DFT results

- rhombohedral MgHg₃S₄ (R3m), +2% uniaxial strain along [1-100], other dimensions held: GGA-PBEsol strain energy per atom 2.571 meV/atom, uniaxial normal stress (compression negative) 1.730 GPa
- monoclinic Ba₄Sn₃Ge₉ (Cm), +0.8% uniaxial strain along [001]: PET-OMat-S (machine-learned potential) strain energy per atom 0.283 meV/atom, uniaxial normal stress (compression negative) 0.427 GPa
- monoclinic MnFe₅CoGe (P2/m), +3% biaxial strain in the (100) plane: r²SCAN (remark: doubtful) strain energy per atom 22.67 meV/atom
- tetragonal HgTa₂O₆ (P4₂/mnm), -1.5% biaxial strain in the (001) plane: GGA-PBEsol strain energy per atom 4.369 meV/atom, average in-plane stress (tensile positive) -3.340 GPa